DFT results

We ran transition-state theory on rev-vdW-DF2//r2SCAN+rVV10 on the reaction O-H* + SnCl4 → O-SnCl3* + HCl on a-Al2O3 (7.2 OH/nm²) (at a gas pressure of 10 Pa, in a 1.11 nm² simulation cell) (remark: this method missed its lab check on sticking probabilities; one patch of a glass that a learned potential made; other bonds change too; the adsorbed product is no minimum; the products lie above the transition state; the slab has a lower form) and found that its log10(r_net / s⁻¹) per site at 150 °C, competing reactions neglected is 3.5, its log10(r_net / s⁻¹) per site at 250 °C, competing reactions neglected is 3.4, its log10(r_net / s⁻¹) per site at 350 °C, competing reactions neglected is 2.9 and its log10(r_net / s⁻¹) per site at 450 °C, competing reactions neglected is 2.4.

When the reaction MoO2Cl2 → MoOCl2* + O* at a full inhibitor layer of acetylacetone (enol) (bound by Hacac → C5H7O2* + ½ H2; 2.5 per nm²) on clean (0001) surface of ruthenium (at a gas pressure of 10 Pa, in a 1.57 nm² simulation cell) is calculated with transition-state theory on rev-vdW-DF2//r2SCAN+rVV10 (remark: not checked against measurements; the inhibitors move aside, over an unknown barrier; the product can fall back, so it assumes a further step that takes 1 s; with estimated vibrations), the log10(r_net / s⁻¹) per site at 250 °C, competing reactions neglected is -7.8, the log10(r_net / s⁻¹) per site at 400 °C, competing reactions neglected is -9.1 and the log10(r_net / s⁻¹) per site at 550 °C, competing reactions neglected is -9.9.